DFT results

monoclinic ordered Bi$_2$Ge$_{0.25}$Si$_{1.75}$O$_7$ in Cm, no. 8; r2SCANh; theoretical energy gap including spin-orbit interaction 2.93 eV; crystal density 6.49 g cm⁻³; energy above the lowest-energy combination of other phases 61 meV per atom
NdBi2O4I in P4/mmm; DFT-r2SCAN; elongation of the crystal's equilibrium form 1; flatness of the minimum-surface-energy crystal shape 2.12; area fraction of the dominant facet family in the Wulff shape 37 %; weighted surface energy of the Wulff shape 0.46 J m-2; energy of formation of a 5 nm nanocrystal -1.961 eV atom⁻¹; equilibrium crystal shape (ECS) sphericity Ψ 0.85
tetragonal La$_5$PdSe$_4$ in I4/mmm, no. 139, (001)-oriented surface; the study of adsorption in BEEF-vdW (on RPBE's structures); BEEF-vdW ensemble uncertainty in the O adsorption energy 0.41 eV; Bayesian error estimate for the CO adsorption energy (BEEF-vdW) 0.17 eV; BEEF-vdW error estimate for the adsorption energy of O relative to that of CO 0.30 eV
triclinic CuO$_{16}$Zr$_7$ in P1, no. 1; DFT-r2SCAN; ΔH$_f$ -3.23 eV atom⁻¹
tetragonal ordered BeGe$_{0.5}$Si$_{0.5}$N$_2$ in I$\bar{4}$, no. 82, vanadium on the Si site; r2SCAN, against HSE06's band edges; position of the defect's donor level below E$_{CBM}$ 2.13 eV; acceptor energy level E$_A$ measured from the top of the valence band 3.62 eV; depth of the defect's deepest level from the nearer band edge 2.13 eV
trigonal SSeW in P$\bar{3}$m1, no. 164, interstitial Co atom; the study of a defect in HSE06 (with r2SCAN+rVV10's lattice and size correction); donor level below the CBM (HSE06) 0.19 eV; min(E$_T$ − E$_V$, E$_C$ − E$_T$) for the deepest defect level in HSE06 0.19 eV
tetragonal PtS in P4$_2$/m, no. 84; DFT-HSE06; ΔH$_f$ -0.57 eV atom⁻¹; vs measured: PtS (cooperite, P42/mmc): formation enthalpy = -81.6 kJ/mol
tetragonal AlNi$_6$Te$_2$ in I4mm, no. 107; DFT-r2SCAN; K$_0$ 124 GPa
rhombohedral LiScSe$_2$ in R$\bar{3}$m, no. 166; DFT-r2SCAN; volume per atom 20.6 Å^3/atom
cubic ordered In$_{0.875}$Al$_{0.125}$As in F$\bar{4}$3m, no. 216, (110)-oriented surface; band alignment in G0W0 (on r2SCAN's bands); ionization energy (G0W0) 5.70 eV; EA (G0W0) 5.01 eV; CBM energy above the H⁺/H₂ redox level at pH 7 (G₀W₀) -0.98 eV; G0W0 driving force for oxygen evolution at pH 7 0.45 eV; min(HER margin, OER margin) at pH = 7 (G0W0, lowest-energy facet) -0.98 eV
tetragonal CaRh$_3$Sc$_2$ in P4/mmm, no. 123; DFT-r2SCAN; surface energy γ of the lowest-energy face in its most stable termination 0.68 J m-2; work function of the most stable termination of the lowest-energy surface 2.95 eV
monoclinic CuSr$_2$Zn$_2$ in C2/m, no. 12; r2SCAN+rVV10; magnetic moment per atom 0.00 Bohr magnetons per atom
Ba2PdH4 in Pnma; r2SCAN+rVV10; modulus of rigidity (G) 25 GPa; Young's modulus 62 GPa
tetragonal Cu$_2$MgSnTe$_4$ in I$\bar{4}$2m, no. 121; DFT-HSE06; theoretical energy gap 0.91 eV
trigonal CNb$_2$ in P$\bar{3}$m1, no. 164; DFT-PBEsol; magnetic moment per atom 0.00 Bohr magnetons per atom
orpiment (As$_2$S$_3$); DFT-HSE06; theoretical min. direct gap 2.94 eV; theoretical energy gap including spin-orbit interaction 2.72 eV; vs measured: band gap = 2.6 eV (orpiment, approximate); As2S3 (phase not stated): smallest direct gap = 2.9 eV (single crystal, 10 K, strong direct-transition edge, optical absorption)